Calculated properties

Si-I, complex formed by Fe in an interstitial position and a substitutional Ga atom (Fe_i–Ga_Si), charge +1, spin 2, about Cs symmetry, nucleus: Fe with 1 Ga at 2.43 Å and 9 Si at 2.46 to 2.89 Å, part of the defect and with the most spin; r2SCAN on HSE06 geometries; spin density integrated over the atom's Voronoi cell: 2.821 electrons